Calculations on a complex of a substitutional boron impurity at the silicon site and an oxygen vacancy defect in alpha-quartz SiO2 (charge +1, C1 symmetry, local vibrational mode: the 2nd highest of 4) with PBEsol at r2SCAN's lattice (remark: its lab check passed, but had no case like this) yield a harmonic wavenumber of 1317 1/cm.